Simulation summary

hexagonal Y6Ga2Al(10-10) slab (P-62m), 20.2 Å thick
functional: DFT-PBEsol
average DOS within approximately ±0.2 eV of the Fermi level: 1.403 states/eV per atom

hexagonal HfFe6Sn6(10-11) slab (P6/mmm), 4.1 Å thick
functional: mBEEF
remark: not the ground state
average DOS within approximately ±0.2 eV of the Fermi level: 0.476 states/eV per atom
spin polarization P close to the Fermi level: -2.91 %
largest atomic spin magnetic moment: 2.850 μ_B

tetragonal TiWN(110) slab (I41md), 8.9 Å thick
functional: r2SCAN+SOC
average DOS within approximately ±0.2 eV of the Fermi level: 0.715 states/eV per atom

monoclinic LaZrTe3 (C2/m)
functional: DFT (LDA)
average DOS within approximately ±0.2 eV of the Fermi level: 0.662 states/eV per atom

ScPtAgIn, thin film exposing the (110) face, ca. 12 Å thick, outermost silver exchanged for gold
functional: DFT-r2SCAN
remark: doubtful
average DOS within approximately ±0.2 eV of the Fermi level: 0.476 states/eV per atom

orthorhombic TiTa2Ge6(001) slab (C222), 6.7 Å thick
functional: DFT-PBEsol
average DOS within approximately ±0.2 eV of the Fermi level: 0.915 states/eV per atom

hexagonal SrPtIn(10-10) slab (P-62m), 6.6 Å thick
functional: DFT (LDA)
remark: doubtful
average DOS within approximately ±0.2 eV of the Fermi level: 0.434 states/eV per atom

tetragonal Y4Ag3Zn (P4/mmm)
functional: r2SCAN+D3(BJ)
average DOS within approximately ±0.2 eV of the Fermi level: 0.625 states/eV per atom

monoclinic Sc2Pt2Ga3Al(010) slab (Cm), 10.5 Å thick
functional: r2SCAN+SOC
average DOS within approximately ±0.2 eV of the Fermi level: 0.456 states/eV per atom

La2GaAl5 (Amm2), (010) surface, 9.9 Å film
functional: rev-vdW-DF2
remark: doubtful
average DOS within approximately ±0.2 eV of the Fermi level: 0.625 states/eV per atom

cubic W3Cr(110) slab (Fm-3m), 6.5 Å thick
functional: DFT (LDA)
remark: doubtful
average DOS within approximately ±0.2 eV of the Fermi level: 0.995 states/eV per atom

trigonal Ir7Rh2 (P-31m)
functional: vdW-DF2
average DOS within approximately ±0.2 eV of the Fermi level: 1.045 states/eV per atom

tetragonal ZrGa2Al(100) slab (I-4m2), 7.7 Å thick
functional: HISS
average DOS within approximately ±0.2 eV of the Fermi level: 0.386 states/eV per atom

monoclinic Ag2CuIn4(001) slab (C2/m), 10.5 Å thick
functional: DFT-HSE06
remark: doubtful
average DOS within approximately ±0.2 eV of the Fermi level: 0.358 states/eV per atom

orthorhombic TiCoGe(100) slab (Pnma), 12.3 Å thick
functional: r2SCAN+rVV10
average DOS within approximately ±0.2 eV of the Fermi level: 0.507 states/eV per atom

cubic MoAl(001) slab (Fd-3m), 6.2 Å thick
functional: DFT-HSE06
average DOS within approximately ±0.2 eV of the Fermi level: 0.429 states/eV per atom

tetragonal OsO2Cl2 (I4/mmm), 2D form, 1-layer
functional: r2SCAN+D3(BJ)-ATM
remark: doubtful
average DOS within approximately ±0.2 eV of the Fermi level: 0.601 states/eV per atom
spin polarization P close to the Fermi level: -47.48 %
largest atomic spin magnetic moment: 0.428 μ_B

monoclinic TaPdTe2 (P21/c), 2D form, 1-layer
functional: LDA (VWN)
average DOS within approximately ±0.2 eV of the Fermi level: 0.513 states/eV per atom

orthorhombic Pd3Se(110) slab (Cmcm), 13.6 Å thick
functional: r2SCAN-L
average DOS within approximately ±0.2 eV of the Fermi level: 0.599 states/eV per atom

TiCoPtGa, thin film exposing the (100) face, ca. 10 Å thick, outermost gallium exchanged for lead
functional: DFT-r2SCAN
average DOS within approximately ±0.2 eV of the Fermi level: 0.774 states/eV per atom

tetragonal LaAg2Sn2(100) slab (I4/mmm), 6.8 Å thick
functional: DFT-r2SCAN
remark: doubtful
average DOS within approximately ±0.2 eV of the Fermi level: 0.482 states/eV per atom

monoclinic Sc4AsTe4(010) slab (C2/m), 8.0 Å thick
functional: DFT-r2SCAN
average DOS within approximately ±0.2 eV of the Fermi level: 0.503 states/eV per atom

tetragonal Sc3Ir2Sn(110) slab (P4/mmm), 8.8 Å thick
functional: DFT-PBEsol
average DOS within approximately ±0.2 eV of the Fermi level: 0.630 states/eV per atom

monoclinic PdAu3In2(100) slab (C2/m), 12.0 Å thick
functional: DFT-r2SCAN
average DOS within approximately ±0.2 eV of the Fermi level: 0.308 states/eV per atom